Computed values

CsBiSeS (space group Cm, monoclinic) by r²SCAN -> mean distance from Se to its 3 nearest neighbours 2.974 Å, mean distance from S to its 3 nearest neighbours 2.875 Å